[HSE06 on r2SCAN+rVV10 geometries] M-phase (P21/c) Hf0.5Zr0.5O2 (-101) film with 8 layers of metal ions and vacuum on both sides, Hf and Zr in alternate planes, with 3 × (O replaced by NH) on each face per 35 Å² cell (remark: this method missed its lab check; sensitive to the arrangement of H; the k-mesh can miss a band edge): depth of the bulk valence band maximum below the average of the two surface vacuum levels = 6.10 eV